Task: estimate the PBE result for Mg2TlAl (F-43m) (on the lattice of Mg2TlIn).
Answer: DOS within ~0.2 eV of EF 0.425 states/eV per atom

Q: What does LDA give for SbVCl4I4 (#47)?
A: The DOS within ~0.2 eV of EF is 0.460 states/eV per atom, the spin polarization around the Fermi energy is 44.53 % and the largest local spin magnetic moment μ_spin is 0.821 μB.